HSE run on cubic Y2O3 [Ia-3], Zn on Y's site, charge -2, spin 1/2, on the Y site with 6 O at a mean 2.28 Å, about C1 symmetry, nucleus: Y with 6 O at 2.29 to 2.32 Å, 3.12 Å from the atom with the most spin (remark: this charge is never the stable one; the isotropic part lacks core polarization) finished: smallest-magnitude principal component of A(⁸⁹Y) = -24.7 MHz, ⁸⁹Y HFC principal value (middle in magnitude) = -24.9 MHz, yttrium-89 principal hyperfine coupling of greatest magnitude = -29.4 MHz